Simulation summary

According to RPBE//r2SCAN+rVV10, the reaction N-SiH2(NHtBu)* + H → N-SiH2* + tBuNH2 (ligand's removal by a hydrogen atom; following N-H* + SiH2(NHtBu)2 → N-SiH2(NHtBu)* + tBuNH2; the grafted Si is bonded to one NH of the surface) on β-Si3N4(0001) with respective NH2 and NH surface densities of 6.0 and 6.0 nm⁻² (slab area 1.50 nm² per cell) (remark: not checked against measurements) has a reaction energy (from the separated reactants to the separated products) of -0.92 eV. According to optB88-vdW//rev-vdW-DF2, the reaction Al(N(CH3)2)Cl2* → AlCl2* + N(CH3)2* on Al/Cu-terminated θ-CuAl2(101) (remark: this method puts whole depositions too far uphill) has a reaction energy (each species adsorbed separately) of 0.52 eV. At the PBE0-D3(BJ) on r2SCAN+rVV10 geometries level, the reaction Ge-Se + H2O → Ge-OH + H-Se of one molecule with one Ge-Se bond in vitreous GeSe2 (lowest among the bonds of this kind examined) (remark: the same calculation in r2SCAN+rVV10 missed its lab check on reaction energies; a learned potential made the glass) shows a reaction energy (from the free gas and the empty glass, negative if favourable) of -0.20 eV. According to r2SCAN+rVV10//rev-vdW-DF2, the reaction AlH(CH3)2* → Al(CH3)2* + H* on Al-terminated γ-TiAl(110) precovered with 3.7 CH3CH(CH3)O per nm² (cell cross-section 1.37 nm^2) (remark: this method puts whole depositions too far uphill; an adsorbed state may be short-lived; the layer rearranges into a higher form than its reference, and a lower one may exist; the search may have missed a lower arrangement of the layer; the slab's lower magnetic state isn't used) has a reaction energy (each species adsorbed separately) of -1.06 eV.